Crystal	Space group	Case	Theory	Remark	Principal ²⁹Si hyperfine value (smallest in size) [MHz]	Principal ²⁹Si hyperfine value (middle in size) [MHz]	Principal ²⁹Si hyperfine value (largest in size) [MHz]
diamond cubic Si	Fd-3m	vanadium (V, which isn't a vacancy) on Si's site, charge -1, spin 1, about Td symmetry, nucleus: Si with 4 Si at 2.34 to 2.36 Å, 3.88 Å from the atom with the most spin, mean of 12 alike	hybrid DFT (HSE06)	the isotropic part lacks core polarization	-8.52	-8.65	-9.85
4H-SiC	-	Cu substitutional on Si, 4H polytype, charge -2, spin 1/2, on the hexagonal site of Si, about Cs symmetry, nucleus: Si with 4 C at 1.82 to 1.90 Å, 3.08 Å from the atom with the most spin, mean of 4 alike	hybrid DFT (HSE06)	the isotropic part lacks core polarization	10.4	11.3	11.8